Compound	Space group	Case	Method	Remark	Result
H/Si(100)-(2×1) (1 ML, one H per dimer atom)	-	F atom (bonded to Si of the surface; one of 2 alike) of reacted SF4 (split into F2S (on Si) and 2 × F (on Si)), at a coverage of 0.85/nm²	PBEsol ΔSCF on r2SCAN+rVV10 geometries	its lab check passed, but had no case like this; other products may be lower	E_B(F 1s) (adsorbate-free surface E_vac = 0, calibrated to one experimental line) 690.18 eV
the aqueous oxidation of the Ge-Ge bond of Ge(SiH3)2(OH)-GeH3 (a cluster model of SiGe) by HO2⁻	-	3 further explicit waters, etchant at 1 mol/L, one-step oxidation	ωB97M-V/SMD//B3LYP-D4	this method missed its lab check; ωB97M-V's barriers for Ge and SiGe are far above those from measured etch rates	Gibbs free energy barrier at 25 °C (largest rise from the reactants or any preceding minimum) 79.6 kJ mol⁻¹; log₁₀(k_TST/s⁻¹) per bond (25 °C, [etchant] = 1 M) -1.2; per-bond log_10(k_TST/L mol⁻¹ s⁻¹) at 25 °C in the dilute limit -1.2
gas-phase reaction InF2Cl → InF2 + Cl	-	-	a collision-limit estimate on ωB97M(2)//PBE0-D3(BJ)	not checked against measurements	log10(k∞,max/s⁻¹) at 200 °C -22.1; log10(k∞,max/s⁻¹) at 300 °C -15.4; log10(k∞,max/s⁻¹) at 400 °C -10.6
Ru	P63/mmc	cleavage through a sheet of Si on Ru sites in the (0001) plane, 3.95 Si per nm² or 1 per 4 primitive cells of the plane, neutral cell, cut between atomic planes 2.13 Å apart	PBEsol on rescaled r2SCAN geometries	not checked against measurements; may be of another magnetic state	relaxed work of separation W_sep (both surfaces combined) 5.47 J/m²
cubic yttrium(III) oxide	-	Sr(Y), 8a site, CN = 6 (O), d_avg = 2.28 Å	DD-RSH-CAM	a lower state may be missing; this method missed its lab check on levels	zero-phonon line for electron capture in charge state 0 5.17 eV; Franck–Condon relaxation energy on electron trapping by the 0 charge state 1.36 eV; average phonon energy ⟨ħω⟩ for electron trapping at a defect of charge 0 48 meV; lower-bound Huang-Rhys factor for capture of an electron by the defect with charge 0 28.5; classical electron capture barrier for charge state 0 2.65 eV; peak emission energy E_em for electron capture at charge 0 (if radiative) 3.80 eV
β-phase Si3N4(0001) at coverages of 6.0 NH2 nm⁻² and 6.0 NH nm⁻²	-	reaction N-SiH2(NEt2)* + NH2 → N-SiH(NEt2)* + NH3 (hydrogen abstraction by a radical; following N-H* + SiH2(NEt2)2 → N-SiH2(NEt2)* + HNEt2; the grafted Si is bonded to one NH of the surface), lateral cell size 1.50 nm²	transition-state theory on HSE06-D3(BJ)//r2SCAN+rVV10 with a CCSD(T) cluster correction	not checked against measurements	log10(k/s⁻¹) from the adsorbed state at 300 °C 10.0
gaseous GeCl2(OH)2⁻	-	doublet, anion of: dichlorodihydroxygermane	ωB97X-D3(BJ)	-	E_ZPE 0.813 eV; lowest harmonic vibrational frequency 92 cm-1; max. harmonic vib. freq. 3862 cm-1
amorphous TiO2 with 4.1×10¹⁴ OH/cm²	-	reaction [C2H5O]* + MoO2Cl2 → Cl* + [C2H5O]MoO2Cl at a full inhibitor layer of ethanol (bound by EtOH + OH* → C2H5O* + H2O; 4.1 per nm²), less one molecule per cell,, surface cell area 1.46 nm², p = 10 Pa	transition-state theory on optB88-vdW//r2SCAN+rVV10	not checked against measurements; in the adsorbed product the ligand only bridges to the surface; one patch of a glass that a learned potential made; with estimated vibrations	Arrhenius activation energy for desorption of the gaseous product at 400 °C 1.47 eV; log10 of the desorption rate constant of the gaseous product in s⁻¹ at 400 °C 8.1